First-principles data

Y2FeGa6 (Fm-3m, cubic)
functional: DFT-r2SCAN
stiffness coefficient c11: 185 GPa
stiffness coefficient c12: 37.5 GPa
stiffness coefficient c44: 17.7 GPa

β-quartz beryllium difluoride
functional: r²SCAN+SOC
spin-splitting energy ΔE (VB): 0.00 meV
SOC-induced conduction-band spin splitting: 0.00 meV